DFT results

DFT (r2SCAN) gives V₃Co₅ (space group Cmmm) a mean Bader basin volume (V) of 9.8 Å³ and a mean Bader basin volume (Co) of 12.9 Å³.

r²SCAN with spin–orbit coupling predicts that CsYCdBr6 (space group P312) has a r2SCAN gap with the coupling of 3.90 eV.

DFT (r2SCAN) predicts that YNiGa₂ (space group Cmmm) has a formation energy of -0.71 eV/atom.

DFT (r2SCAN) gives Sc₂NbC₂ (space group C2/c) a permittivity at 633 nm (ε1) of 4.1 and a permittivity at 633 nm (ε2) of 9.9.

r²SCAN+U predicts that TlZnMoF₆ (space group Imma) has a distance to the next valence band of its spin of 0.00 eV.

hybrid DFT (HSE06) predicts that CdRhF₆ (space group R3̄) has a sizes of the largest moments within atomic spheres (Rh) of 0.63 μB.

hybrid DFT (HSE06) predicts that KTiSn₂Cl₈ (space group P2/m) has a calculated band gap of 2.54 eV.

DFT (r2SCAN) predicts that LaPd₅Sb₂ (space group Immm) has a colour CIELAB (L*) of 75, a colour CIELAB (a*) of 2, a colour CIELAB (b*) of 5 and a colour CIELAB (C*) of 5.

DFT (r2SCAN) predicts that Tl3BiF6 (space group C2/m) has a distance to the next valence band of 1.19 eV.

DFT (r2SCAN) gives Sc4SnGeC2 (space group P-6m2) a mean Bader basin volume (Sc) of 10.7 Å³, a mean Bader basin volume (Sn) of 32.8 Å³, a mean Bader basin volume (Ge) of 28.5 Å³ and a mean Bader basin volume (C) of 17.8 Å³.

DFT (r2SCAN) predicts that LiPrGe (space group P6̄2m) has a field gradient Vzz (Li) of 0.05 ×10²¹ V/m², a field gradient's asymmetry (Li) of 0.51, a quadrupole coupling size (Li) of 0.048 MHz and a highest NQR line (Li) of 0.025 MHz.

DFT (r2SCAN) predicts that GaAl₃N₄ (space group Pm) has a bulk over shear modulus of 1.63, a longitudinal sound speed of 9.68 km/s, a transverse sound speed of 5.62 km/s, a mean sound speed of 6.24 km/s, a Debye temperature of 844 K and a minimum lattice thermal conductivity of 2.4 W/(m K).